Calculated properties

With HSE06-D3(BJ) on r²SCAN+rVV10 geometries, we obtain for one HF molecule on free-standing monolayer h-BN with a triangular 16-atom hole (ten B and six N) whose 12 rim atoms are replaced by O (the relaxed defect's two sides differ, and one is called the upper, in its physisorption well on the way out below) a computed gap between the filled and empty levels at Γ (in a periodic sheet of 112 atoms) of 6.06 eV. Calculations on single S atom on free-standing 1L h-BN with a 5-7-7-5 Stone–Wales defect (permeation TS, relaxed defect asymmetric about the sheet plane, one side designated upper) with r²SCAN+rVV10 (remark: bonds of the sheet break open; new bonds form within the sheet; leaves out a step that changes one of the sheet's bonds; the atom heals the defect) yield a computed gap between the filled and empty levels at Γ (in a periodic sheet of 72 atoms) of 4.11 eV.